We ran HSE06 hybrid DFT on SrRuTeO6 (P312) (under biaxial strain of -2.25% in the (0001) plane) and found that its V/N is 13.8 Å^3/atom.
We ran PET-OMAD-S+D3(BJ) (machine-learned potential) on BiI2 (C2/m) and found that its V/N is 36.3 Å^3/atom.